r2SCAN meta-GGA run on one additional Br atom incorporated in an amorphous Ti42Si8N50 matrix, in one cell, at the most stable site, with nearby atoms Ti 2.53, Ti 2.61, Ti 2.65, N 2.80, Ti 2.81 Å away (remark: a most stable site has a host atom moved to another place, and a lower one may have been missed; a learned potential made the glass) finished: vibrational frequency of Br in the fixed host (lowest of three modes) = 106 cm⁻¹, vibrational frequency of Br in the fixed host (middle of three modes) = 162 cm⁻¹, vibrational frequency of Br in the fixed host (highest of three modes) = 228 cm⁻¹